First-principles data

(101)-oriented V4SiSb2 surface in I4/mcm, 10.5 Å thick film; r2SCAN+D3(BJ); density of states within about 0.2 eV of the Fermi energy 0.816 states/eV per atom